Computed values

With r2SCAN with HSE06 band edges, we obtain for rhodium replacing zinc in ZnO (zinc(II) oxide) (dopant-favourable growth limit, (Δμ_Rh, Δμ_Zn) = (0, -1.7) eV with respect to the elements) (remark: not checked against measurements) an energy of formation for net charge +2 with the electron chemical potential at the VBM of -0.31 eV, an energy of formation for net charge +1 with the electron chemical potential at the VBM of 0.81 eV, an energy of formation for net charge 0 with the electron chemical potential at the VBM of 2.22 eV and a defect formation energy with EF halfway between the VBM and CBM of 2.08 eV.

With r2SCAN with HSE06 band edges, we obtain for selenium replacing oxygen in bixbyite indium sesquioxide (dopant-favourable growth limit, (Δμ_Se, Δμ_O) = (0, -1.94) eV with respect to the elements) (remark: not checked against measurements) an energy of formation for net charge +2 with the electron chemical potential at the VBM of -0.85 eV, an energy of formation for net charge +1 with the electron chemical potential at the VBM of 0.96 eV, an energy of formation for net charge 0 with the electron chemical potential at the VBM of 2.46 eV and a defect formation energy with EF halfway between the VBM and CBM of 1.76 eV.

With r2SCAN with HSE06 band edges, we obtain for an interstitial phosphorus atom in bixbyite dysprosium(III) oxide (P chemical potential of 0 eV relative to its elemental reference) (remark: a lower state may be missing; an unsure finite-size correction; the guest's 4f shell is frozen; not checked against measurements) an energy of formation for net charge +5 with the electron chemical potential at the VBM of -10.00 eV, an energy of formation for net charge +3 with the electron chemical potential at the VBM of -5.88 eV and a defect formation energy with EF halfway between the VBM and CBM of 2.30 eV.

Calculations on magnesium replacing indium in InP (indium(III) phosphide) (dopant-favourable growth limit, (Δμ_Mg, Δμ_In) = (-1.23, -0.52) eV with respect to the elements) with r2SCAN+rVV10 with HSE06 band edges + a hydrogenic model with r2SCAN's band mass (remark: not checked against measurements) yield an energy of formation for net charge 0 with the electron chemical potential at the VBM of 1.20 eV.